| compound | space group | system | method | C–C distance for the most elongated C–C neighbor pair under 17.5% shear strain [angstrom] | C–C distance for the most elongated C–C neighbor pair under 19.2% shear strain [angstrom] | C–C distance for the most elongated C–C neighbor pair under 20.1% shear strain [angstrom] |
|---|---|---|---|---|---|---|
| carbon (C) | Fd-3m, no. 227 | shear plane (110), shear direction [001], remaining stresses zero | DFT-r2SCAN | 1.739 | 1.783 | 1.814 |